DFT results

DFT (PBE) predicts that ordered Hf0.5Ti0.5C (space group #166) has an enthalpy of formation of -0.89 eV/atom.
LAK gives Cs2PbF6 (space group #225) (remark: doubtful: it includes the strain energy of another functional's geometry) an enthalpy of formation of -2.67 eV/atom.